According to r2SCAN+rVV10, the short-circuited TiN(111)/wz-ZnO(0001)/TiN(111) heterostructure with each electrode terminated by its N plane (monodomain film 8 cation layers thick, rock-salt-type TiN strained into registry with it) (remark: not checked against measurements) has an algebraically smaller principal strain of the electrode made commensurate with the film (compression negative) of -4.7 % and an algebraically larger principal strain of the electrode made commensurate with the film (compression negative) of -4.7 %.